DFT results

compound	space group	theory	calculated smallest direct gap [eV]	observed
CsCl-type CsBr	Pm-3m, no. 221	DFT-HSE06	5.434	band gap 7.3 eV